Rh1 Zn1 Zr2 (space group Fm-3m) by DFT-r2SCAN => enthalpy of formation -0.48 eV/atom
B1 Cu1 S2 (space group P3m1) by r²SCAN+rVV10 => enthalpy of formation -0.23 eV/atom
Cl2 F4 Fe1 Pb2 (space group I4/mmm) by DFT-r2SCAN => enthalpy of formation -2.06 eV/atom
Ge1 Ru2 (space group Pnma) by r²SCAN+rVV10 => enthalpy of formation -0.10 eV/atom